According to DFT-PBEsol, the band of the antisymmetric deformation of CH3 bonded to C (12 modes per cell) at the reacting site after the step Si-H* + Mo(NtBu)2(NMe2)2 → Si-Mo(NtBu)2(NMe2)* + HNMe2 on Si(100)-(2×1), with one H on each dimer atom (1.2 nm² cell) (remark: not checked against measurements; the product may have lower forms) has an infrared intensity per cell for polarization perpendicular to the surface of 12 km/mol. According to DFT-PBEsol, the band of the Si-O stretch of OH bonded to Si (mixed with the motion of the slab's own bonds; bend of OH bonded to Si; 5 modes per cell) at the reacting site before the step Ta-O-H* + HfCl4 → Ta-O-HfCl3* + HCl (earlier: TaCl5 binds at O-H and loses Cl as HCl, then H2O replaces the grafted group's Cl with OH, releasing HCl (four times)) on low-cristobalite SiO2(101) (single-silanol coverage: 4.9 nm⁻²) (cell area 1.6 nm²) (remark: not checked against measurements; rough, from few k-points) has a sum of the two in-plane components of the infrared intensity per cell of 280 km/mol. At the DFT-PBEsol level, the band of the antisymmetric N-C stretch of CH3 bonded to N (the highest in wavenumber of 3 such; one mode per cell) at the reacting site after the step Ti(NMe2)4 → Ti(NMe2)3* + NMe2* on bare Ir(111) (1.0 nm² cell) (remark: not checked against measurements; the product may have lower forms) shows an infrared intensity per cell for polarization perpendicular to the surface of 4.7 km/mol. According to r2SCAN+rVV10, the band of the bend of OH bonded to two Hf (the 4th highest in wavenumber of 4 such; one mode per cell) at the reacting site after the step O-H* + MoO2Cl2 → O-MoO2Cl* + HCl on HfO2(001) (monoclinic, hydroxylated, 7.6 bridging OH/nm²) (cell area 1.1 nm²) (remark: not checked against measurements; the product may have lower forms) has an infrared intensity per cell for polarization perpendicular to the surface of 18 km/mol. According to rev-vdW-DF2, the band of the C-C stretch of CH3 bonded to C (mixed with the symmetric N-C stretch of CH bonded to two C and N; the 3rd highest in wavenumber of 3 such; one mode per cell) at the reacting site after the step SiH3(NiPr2) → SiH3* + NiPr2* on bare molybdenum (110) substrate (cell area 1.1 nm²) (remark: not checked against measurements; the product may have lower forms) has an infrared intensity per cell for polarization perpendicular to the surface of 2.6 km/mol. According to DFT-PBEsol, the band of the N-H stretch of hydrogen-bonded NH bonded to two Si (one mode per cell) at the reacting site after the step N-H* + SiMe3(NMe2) → N-SiMe3* + HNMe2 on β-Si3N4(10-10) (NH2: 4.5 nm⁻², NH: 4.5 nm⁻²) (cell area 1.3 nm²) (remark: not checked against measurements; the product may have lower forms; rough, from few k-points) has a sum of the two in-plane components of the infrared intensity per cell of 460 km/mol. According to rev-vdW-DF2, the band of the symmetric C-H stretch of CH3 bonded to C (2 modes per cell) at the reacting site after the step ZnEt* → Zn* + Et* (earlier: ZnEt2 dissociates at its bond to Et) on bare ruthenium (0001) substrate (cell area 1.0 nm²) (remark: not checked against measurements; the product may have lower forms) has an infrared intensity per cell for polarization perpendicular to the surface of 40 km/mol. According to DFT-PBEsol, the band of the Zr-O stretch of O bonded to Hf and Zr (mixed with the antisymmetric Zr-O stretch of O bonded to Hf and three Zr; one mode per cell) at the reacting site after the step O-HfCl3* + H2O → O-HfCl2(OH)* + HCl (earlier: HfCl4 binds at O-H and loses Cl as HCl) on ZrO2(-111) (monoclinic, hydroxylated, 4.5 bridging OH/nm²) (cell area 1.3 nm²) (remark: not checked against measurements; the product may have lower forms; less sure, as it couples to atoms that were held) has an infrared intensity per cell for polarization perpendicular to the surface of 4.1 km/mol.